DFT results

compound	system	functional	remark	result
otherwise H-covered Si(001) with a (2×1) reconstruction	reaction SiCl4(g) → SiCl3* + Cl* (dissociative adsorption) at the two atoms of one dimer (bare Si and bare Si), 2.36 nm² surface cell	HSE06-D3(BJ)//r2SCAN+rVV10 with a ωB97M-V cluster correction	not checked against measurements	adsorption energy prior to reaction, negative for binding -0.51 eV; reaction energy with the separated reactants as the zero of energy, to the product -2.76 eV
α-cristobalite SiO$_2$(101) surface with 4.9 single silanols/nm²	etch step (*O)3Si(SH) + HCl(g) → (*O)2SiCl(SH) + *OH (HCl breaking the Si-O back bond), 1.63 nm² surface cell	HSE06-D3(BJ)//r2SCAN+rVV10 with a ωB97M-V cluster correction	not checked against measurements	pre-reaction adsorption energy (negative = favorable) -0.43 eV; product energy minus the sum of the isolated reactant energies 0.97 eV